Simulation summary

compound; method; remark; base-10 logarithm of the forward reaction rate constant in s⁻¹ at 200 °C; base-10 logarithm of the forward reaction rate constant in s⁻¹ at 300 °C; base-10 logarithm of the forward reaction rate constant in s⁻¹ at 400 °C; log10 of the fraction of gas-phase collisions with the surface that lead to reaction at 300 °C
CHICO(a) → CICO(a) + H(a) on the Ru(0001) facet; harmonic transition-state theory on r2SCAN+rVV10//rev-vdW-DF2; "the same calculation in rev-vdW-DF2 missed its lab check on barriers; probably too high; only an estimate, as no saddle converged; further bonds break past the saddle"; -23.6; -16.9; -12.1; -3.3